Computed values

| Formula | Space group | Theory | Compression modulus [GPa] |
|---|---|---|---|
| TaNi7 | I4/mmm | EAM (force field) | 196 |